Compound  Symmetry  System  Theory  Result
Ba2Ca2SbBiSe  I4mm  -  HSE06  lattice parameter a 5.388 Å; c lattice constant 18.20 Å; ρ 4.806 g cm⁻³; average distance from each atom to its closest neighbor 3.085 Å
Sn$_{3}$Bi$_{2}$Se$_{3}$Te$_{3}$  No. 12  under biaxial strain of +3% in the (010) plane  r²SCAN  lattice parameter a 14.26 Å; b 6.054 Å; c lattice constant 8.895 Å; ρ 6.396 g cm⁻³; average distance from each atom to its closest neighbor 2.983 Å; shortest Sn–X distance (X in the first shell) 2.876 Å